Calculated properties

Crystal, System, Theory, Remark, Ionization potential (IP) [eV]
BiInSe2Te, "sheet, +1% biaxial strain in its plane", revPBE+D3, doubtful, 5.74